DFT results

- BixEu1−xVO4 (x = 0.75) [I41/amd], statistically disordered mixed crystal: r²SCAN mean sizes of spin moments in atomic spheres (Eu) 5.94 μB
- Ti2.5Sc2.5Ge4 [Pnma], statistically disordered mixed crystal: r²SCAN mean sizes of spin moments in atomic spheres (Ti) 0.27 μB, mean sizes of spin moments in atomic spheres (Sc) 0.06 μB
- Ba2YRu0.25Ir0.75O6 [Fm-3m], statistically disordered mixed crystal: r²SCAN mean sizes of spin moments in atomic spheres (Ir) 0.79 μB, mean sizes of spin moments in atomic spheres (Ru) 1.55 μB, mean sizes of spin moments in atomic spheres (O) 0.10 μB
- YxCa1−xTiO3 (x = 0.5) [Pnma], statistically disordered mixed crystal: r²SCAN+U mean sizes of spin moments in atomic spheres (Ti) 0.35 μB
- MgxMn1−xSe (x = 0.5) [F-43m], statistically disordered mixed crystal: r²SCAN+rVV10 mean sizes of spin moments in atomic spheres (Mn) 4.27 μB
- CaNiCoGe2 [I4/mmm], random alloy: r²SCAN mean sizes of spin moments in atomic spheres (Co) 0.99 μB, mean sizes of spin moments in atomic spheres (Ni) 0.11 μB
- Zr0.938V0.062O2 [P21/c], random alloy: r²SCAN mean sizes of spin moments in atomic spheres (V) 0.80 μB
- MoxMn1−xO2 (x = 0.25) [P42/mnm], statistically disordered mixed crystal: r²SCAN+U mean sizes of spin moments in atomic spheres (Mn) 3.00 μB, mean sizes of spin moments in atomic spheres (Mo) 0.58 μB, mean sizes of spin moments in atomic spheres (O) 0.06 μB
- GdV0.25Ti0.75O3 [Pnma], random alloy: r²SCAN+U mean sizes of spin moments in atomic spheres (Gd) 6.82 μB, mean sizes of spin moments in atomic spheres (Ti) 0.48 μB, mean sizes of spin moments in atomic spheres (V) 2.04 μB
- Mn0.5Sc0.5Pd [P4/mmm], random alloy: r²SCAN mean sizes of spin moments in atomic spheres (Mn) 4.21 μB, mean sizes of spin moments in atomic spheres (Sc) 0.07 μB
- BxNi1−xAs (x = 0.733) [F-43m], statistically disordered mixed crystal: r²SCAN mean sizes of spin moments in atomic spheres (Ni) 0.06 μB
- LuVxNi1−xO3 (x = 0.25) [Pnma], statistically disordered mixed crystal: r²SCAN+U mean sizes of spin moments in atomic spheres (Ni) 1.47 μB, mean sizes of spin moments in atomic spheres (V) 0.10 μB
- InGdO3 [Ia-3], random alloy: r²SCAN mean sizes of spin moments in atomic spheres (Gd) 6.84 μB
- NixCo1−xAl (x = 0.5) [Pm-3m], statistically disordered mixed crystal: r²SCAN mean sizes of spin moments in atomic spheres (Ni) 0.12 μB, mean sizes of spin moments in atomic spheres (Co) 0.87 μB
- Pt3In0.5Mn0.5 [Pm-3m], statistically disordered mixed crystal: r²SCAN mean sizes of spin moments in atomic spheres (Pt) 0.11 μB, mean sizes of spin moments in atomic spheres (Mn) 4.09 μB
- HfxCr1−xSe2 (x = 0.857) [P-3m1], statistically disordered mixed crystal: r²SCAN+rVV10 mean sizes of spin moments in atomic spheres (Cr) 2.86 μB